Computed values

compound, symmetry, system, theory, remark, result, measured
PtNi4, I4/m, "-4.5% uniaxial strain along [110], other dimensions held", PBEsol, -, magnetic moment per atom 0.57 μB per atom, -
As1 Ca4 F2 P1, #25, -, SevenNet-l3i5 (machine-learned potential), -, incompressibility 50 GPa, -
C1 N2 O1 S2, #19, pressure: 4 GPa, r²SCAN+D3(BJ), -, change in cell volume -17.82 %, -
Fe1 Li1 Nb1 Sn1, #216, -, r²SCAN, -, mean atomic volume 14.3 Å³ per atom, -
F6 Sn1 Zn1, #148, -, r²SCAN+SOC, -, mean atomic volume 11.2 Å³ per atom, -
Al2 Ga1 In3 Sb6, #157, (0001)-plane biaxial strain: +1.5%, SevenNet-0 (machine-learned potential), -, ΔE vs. the undeformed cell 2.871 meV/atom; average in-plane stress (σxx + σyy)/2 (tensile > 0) 0.934 GPa, -
GaAl2As3, Immm, -, PET-OMAD-S (machine-learned potential), -, formation enthalpy -0.16 eV atom⁻¹, -
F9 Lu2 Sc1, #148, -, HSE06+BSE, doubtful, ground-state direct-exciton binding energy 2.376 eV; EX (lowest bright state) 6.298 eV; refractive index at 589 nm including excitonic effects 1.585, -
I7 Pb1 Sc1 Sn1, #8, -, PBEsol, -, formation enthalpy -1.04 eV atom⁻¹, -
Al2 Ni1 Rh1, #156, -, PBEsol, -, formation enthalpy -0.27 eV atom⁻¹, -
C1 N1 Ta1 Zr2, #5, -, PBEsol, -, Debye temperature from elastic constants 525.9 K, -
Hf1 Mo3 Nb2, #65, -, LDA (VWN), -, average DOS within approximately ±0.2 eV of the Fermi level 0.926 states/eV per atom, -
Hf1 O1 Zr2, #65, -, MACE-MPA-0 (machine-learned potential), -, lowest ω_opt(Γ) (< 0 if imaginary) 95.59 1/cm, -
Cs2 O8 S2 Sn1, #166, -, PBEsol, -, mean atomic volume 16.4 Å³ per atom, -
Mn2GeS4, I-42m, -, PBEsol+SOC, -, largest on-site spin moment 3.794 μB; largest orbital moment magnitude on any atom 0.004 μB, "Mn2GeS4 (orthorhombic, Pnma): ordered moment = 4.7 μB (for Mn, 4.2 K)"
BaSrLaTaO6, Cm, -, WC, -, calculated Eg 3.67 eV, -
Ag3Te2, P-3m1, -, rMS-RPBEl, -, average DOS within approximately ±0.2 eV of the Fermi level 0.407 states/eV per atom, -
Pb2SiGe2, Cm, on the lattice of Sn2SiGe2, r²SCAN, -, calculated Eg 0.00 eV, -
Ir1 Ni3 Y2, #166, -, PBEsol, -, electrical resistivity at 300 K 38.7 uOhm cm, -
Al2 In1 N4 Sc1, #12, pressure: 6 GPa, r²SCAN, -, lattice parameter a 10.14 Å; lattice parameter b 3.037 Å; length of lattice vector c 5.216 Å; volumetric mass density 5.662 g/cc; mean nearest-neighbour distance 2.093 Å; shortest N–X distance (X in the first shell) 2.045 Å, -
InSBr, C2/m, -, rVV10, -, calculated Eg 1.28 eV, -
Cu10 In1 Sn1, #12, (010)-plane biaxial strain: -0.8%, HSE12s, -, average DOS within approximately ±0.4 eV of the Fermi level 0.209 states/eV per atom, -
InAl6Sb7, R3m, -, r²SCAN, -, transverse sound velocity vt of the polycrystalline aggregate 2.636 km s⁻¹; Debye temperature from elastic constants 280.0 K, -
MgYZn2In, F222, -, rev-vdW-DF2, -, mean atomic volume 20.8 Å³ per atom, -